| crystal | case | method | remark | kinetic isotope effect for diffusion, D<sub>H</sub>/D<sub>D</sub>, at 100 °C | kinetic isotope effect for diffusion, D<sub>H</sub>/D<sub>D</sub>, at 200 °C | kinetic isotope effect for diffusion, D<sub>H</sub>/D<sub>D</sub>, at 300 °C | kinetic isotope effect for diffusion, D<sub>H</sub>/D<sub>D</sub>, at 400 °C |
|---|---|---|---|---|---|---|---|
| interstitial H in a-InGaZnO<sub>4</sub> at a reduced density of 5.53 g/cm³ | S5 (168-atom structural model) | r2SCAN + transition-state theory | a learned potential made the glass; not checked against measurements | 1.3 | 1.3 | 1.3 | 1.3 |